First-principles data

WNbO4 [Cmmm], (010)-oriented surface, 14.1 Å film; DFT-LDA (remark: doubtful: it includes the strain energy of another functional's geometry); specific surface energy: 1.50 J m⁻²
C11b WSi2, (101)-oriented surface, 14.8 Å film; GGA-PBEsol; specific surface energy: 2.41 J m⁻²
Al4GaP2Sb3 [R3m], (11-20)-oriented surface, 4.2 Å film; PBE+D3 (remark: doubtful: it includes the strain energy of another functional's geometry); specific surface energy: 0.61 J m⁻²
ordered NaCl0.6Br0.4 [C2/m], (100)-oriented surface, 4.5 Å film; GGA-PBEsol; specific surface energy: 0.20 J m⁻²